Calculations on a sheet of InGaSe3 [P21/m] (1 layer) with rVV10 (remark: doubtful) yield an E_vac − E_VBM of 5.8 eV. With DFT (r2SCAN), we obtain for Bi2Te2Se (010) [P2_1/m, No. 11] (4.3 Å slab) an E_vac − E_VBM of 5.5 eV. Calculations on TiGeO4 (110) [C2/m, No. 12] (7.0 Å slab) with r2SCAN+D3(BJ) yield an E_vac − E_VBM of 7.9 eV. Calculations on Al3GaBAs5 (11-20) [R3m, No. 160] (5.8 Å slab) with DFT (r2SCAN) yield an E_vac − E_VBM of 4.9 eV. With DFT (LDA), we obtain for BaO3 (010) [Aea2, No. 41] (14.3 Å slab) an E_vac − E_VBM of 4.4 eV. With DFT (r2SCAN), we obtain for SnSr2S3 (001) [C2/c, No. 15] (11.9 Å slab) an E_vac − E_VBM of 3.7 eV. Calculations on the (110) surface of La3AuS6 [P-1] (3.6 Å film) with HISS+SOC yield an E_vac − E_VBM of 6.1 eV. With HISS, we obtain for a slab model of the (100) surface of BiCdBaF (~9 Å thick, indexed on the ordered crystal's axes, outermost Bi replaced by As) an E_vac − E_VBM of 2.9 eV. With DFT-PBEsol, we obtain for PtZnLa2O6 (11-20) [R-3, No. 148] (5.7 Å slab) an E_vac − E_VBM of 5.5 eV. With DFT (LDA), we obtain for cubic Mg2Ge (111) (11.0 Å slab) an E_vac − E_VBM of 3.4 eV. With r2SCAN+rVV10, we obtain for PbCaBa (101) [P4/nmm, No. 129] (17.8 Å slab) an E_vac − E_VBM of 3.9 eV. With hybrid DFT (HSE06), we obtain for the (010) surface of Ga3BNAs3 [Cm] (3.7 Å film) an E_vac − E_VBM of 5.8 eV.